First-principles data

formula	space group	system	functional	result	lab value
Mg5O2(AsO4)2	P-1, #2	spin-unpolarized	r²SCAN+U	density ρ 3.57 g/cm^3	-
Te2SO7	Pmn21, #31	-	r²SCAN+rVV10	density ρ 4.65 g/cm^3; decomposition energy ΔE_d (compound minus competing phases) -45 meV/atom; E_coh per atom 4.07 eV atom⁻¹	density = 4.61 g/cm³ (calculated from X-ray cell)
Na2LiMn(CO3)(PO4)	P1, #1	-	r²SCAN+U	density ρ 2.93 g/cm^3; decomposition energy ΔE_d (compound minus competing phases) 23 meV/atom	-
CsAgTe2	C2/m	-	r²SCAN+rVV10	density ρ 5.65 g/cm^3; decomposition energy ΔE_d (compound minus competing phases) 20 meV/atom; E_coh per atom 2.85 eV atom⁻¹	-
SmCo2B2	I4/mmm, #139	-	r²SCAN+rVV10	density ρ 7.93 g/cm^3; decomposition energy ΔE_d (compound minus competing phases) -48 meV/atom; DOS at the Fermi level 0.32 per eV per atom	-
Bi2Sn3Te6	R-3m	-	r²SCAN+U	density ρ 6.79 g/cm^3; decomposition energy ΔE_d (compound minus competing phases) 3 meV/atom	-
Cu2MgGeTe4	I-42m, #121	-	r²SCAN+rVV10	density ρ 5.44 g/cm^3; decomposition energy ΔE_d (compound minus competing phases) 31 meV/atom; E_coh per atom 3.33 eV atom⁻¹	-
PON	Cc, #9	-	r²SCAN+rVV10	density ρ 2.76 g/cm^3; decomposition energy ΔE_d (compound minus competing phases) -54 meV/atom; E_coh per atom 5.04 eV atom⁻¹	-